We ran r2SCAN+U on FrGdW$_{2}$O$_{8}$ in C2/c, No. 15 and found that its mean Bader charge (Fr) is 0.91 e, its mean Bader charge (Gd) is 2.28 e, its mean Bader charge (W) is 3.13 e and its mean Bader charge (O) is -1.18 e.

We ran r2SCAN meta-GGA on Ru$_{2}$ZnGe in Fm$\bar{3}$m, No. 225 and found that its electrons per atom (filled shells, Ru 4d) is 7.7, its band centre from the Fermi level (filled shells, Ru 4d) is -2.18 eV, its electrons per atom (filled shells, Zn 3d) is 9.9, its band centre from the Fermi level (filled shells, Zn 3d) is -7.29 eV, its electrons per atom (filled shells, Ge 4s) is 1.3 and its band centre from the Fermi level (filled shells, Ge 4s) is -9.72 eV.

When K$_{2}$Tl$_{3}$GaI$_{6}$ in C2/m, No. 12 is calculated with r2SCAN+rVV10, the electrons per atom (filled shells, K 3p) is 6.0, the band centre from the valence band top (filled shells, K 3p) is -13.31 eV, the electrons per atom (filled shells, Tl 6s) is 2.0, the band centre from the valence band top (filled shells, Tl 6s) is -4.23 eV, the electrons per atom (filled shells, Tl 6p) is 0.9 and the electrons per atom (filled shells, Ga 4s) is 2.0.

When UY₂Sr₃P₆ in C2/m is calculated with r2SCAN+rVV10 shifted to the HSE06 gap, the refractive index at 589 nm (perpendicular to the ab plane) is 3.59, the refractive index at 589 nm (along b) is 3.76 and the refractive index at 589 nm (along a) is 4.08.

When C7H5Cl2NO2 in P212121 is calculated with r2SCAN+rVV10, the formation energy is -0.22 eV/atom.

We ran r2SCAN meta-GGA on HfTi$_{2}$Zn in P4/mmm, No. 123 and found that its mean Bader charge (Hf) is 0.31 e, its mean Bader charge (Ti) is 0.57 e and its mean Bader charge (Zn) is -1.46 e.

We ran r2SCAN meta-GGA on Ta2WGa2 in P4/mbm and found that its resistivity times mean free path along worst axis is 36.8 ×10⁻¹⁶ Ω m².

We ran r2SCAN meta-GGA on Sc3RhIr2Sn3 in P-62m and found that its width of hyperbolic range is 0.28 eV and its mean interband ε2 from 800 to 2500 nm is 12.